Computed values

Mo3Sb7 (Im-3m); r2SCAN; field gradient Vzz (Mo) -6.73 ×10²¹ V/m²; field gradient's asymmetry (Mo) 0.00; quadrupole coupling size (Mo) 3.58 MHz; highest NQR line (Mo) 1.07 MHz
YNiCuZn (R3m); r2SCAN; shear modulus 36.9 GPa; Young's modulus 97.7 GPa; Poisson ratio 0.32; density 6.81 g/cm³; hydrostatic bulk modulus 88.6 GPa; universal anisotropy index 0.59
BaAu5 (P6/mmm); r2SCAN; permittivity at 633 nm (ε1) -4.6; permittivity at 633 nm (ε2) 9.8
Mg2PdAu2 (C2/m); r2SCAN; plasma frequency 6.15 eV; rms Fermi velocity 9.96 ×10⁵ m/s; resistivity times mean free path 13.7 ×10⁻¹⁶ Ω m²; lowest plasma frequency 5.20 eV; highest plasma frequency 6.61 eV; resistivity times mean free path along best axis 12.2 ×10⁻¹⁶ Ω m²